{"formula": "Al2GaInSe6", "sg": "#146", "xc": "PW91", "remark": "doubtful: the gap is so narrow that the bands may be inverted", "hole effective mass mh* harmonically averaged over directions [m₀]": 0.499}
{"formula": "Al7P6As", "sg": "#8", "xc": "PBEsol", "remark": "doubtful", "hole effective mass mh* harmonically averaged over directions [m₀]": 0.335}
{"formula": "AlInSeTe", "sg": "#156", "case": "under biaxial strain of +1.6% in the (0001) plane", "xc": "LDA", "remark": "doubtful: the gap is so narrow that the bands may be inverted", "hole effective mass mh* harmonically averaged over directions [m₀]": 0.180}
{"formula": "MgZnSSe", "sg": "P3m1", "case": "on the lattice of CdZnSSe", "xc": "PBEsol", "hole effective mass mh* harmonically averaged over directions [m₀]": 0.390}
{"formula": "H2TeO4 (metatelluric acid)", "sg": "#19", "case": "under biaxial strain of -1.5% in the (001) plane", "xc": "r2SCAN+D3(BJ)", "remark": "doubtful", "hole effective mass mh* harmonically averaged over directions [m₀]": 5.463}
{"formula": "ordered Sn0.75Si0.25O2", "sg": "#148", "case": "under biaxial strain of -0.5% in the (0001) plane", "xc": "optB88-vdW", "hole effective mass mh* harmonically averaged over directions [m₀]": 2.804, "strain energy [meV/atom]": 0.794, "mean in-plane stress σ∥ (positive = tensile) [GPa]": -2.436}
{"formula": "Sn3HfO8", "sg": "#121", "case": "under an applied pressure of 7.5 GPa", "xc": "r2SCAN+rVV10", "hole effective mass mh* harmonically averaged over directions [m₀]": 1.529}
{"formula": "Ti4CaP6O24", "sg": "#148", "case": "uniaxially strained by +0.75% along [0001]", "xc": "PBEsol", "remark": "doubtful", "hole effective mass mh* harmonically averaged over directions [m₀]": 6.155}
{"formula": "Zr2LaCsO6", "sg": "#38", "case": "-3% strain along the [010] axis, no transverse cell relaxation", "xc": "PBE", "hole effective mass mh* harmonically averaged over directions [m₀]": 1.409, "strain energy [meV/atom]": 10.65, "uniaxial stress σ (positive in tension) [GPa]": -7.800}
{"formula": "PbCsClBr2", "sg": "#123", "case": "uniaxially strained by -4.5% along [100]", "xc": "PBE+D3(BJ)", "hole effective mass mh* harmonically averaged over directions [m₀]": 0.135, "strain energy [meV/atom]": 15.96, "uniaxial stress σ (positive in tension) [GPa]": -3.058}
{"formula": "HgSO4 (mercuric sulfate)", "sg": "#216", "case": "under an applied pressure of 2 GPa", "xc": "PBEsol", "hole effective mass mh* harmonically averaged over directions [m₀]": 5.497}
{"formula": "ScInAl2N4", "sg": "P4/mmm", "xc": "PBEsol", "remark": "doubtful", "hole effective mass mh* harmonically averaged over directions [m₀]": 0.498}
{"formula": "Sc2YGaSiO8", "sg": "Cm", "xc": "r2SCAN", "remark": "doubtful", "hole effective mass mh* harmonically averaged over directions [m₀]": 2.785}
{"formula": "SrNa4Te2F2", "sg": "#123", "xc": "r2SCAN+D3(BJ)", "hole effective mass mh* harmonically averaged over directions [m₀]": 1.013}
{"formula": "GaAlSb2", "sg": "Cm", "xc": "LDA", "remark": "doubtful: the gap is so narrow that the bands may be inverted", "hole effective mass mh* harmonically averaged over directions [m₀]": 0.117}
{"formula": "Al4Ga3InN8", "sg": "#8", "case": "+1.5% strain along the [001] axis, no transverse cell relaxation", "xc": "r2SCAN", "hole effective mass mh* harmonically averaged over directions [m₀]": 0.813, "strain energy [meV/atom]": 2.657, "uniaxial stress σ (positive in tension) [GPa]": 5.219}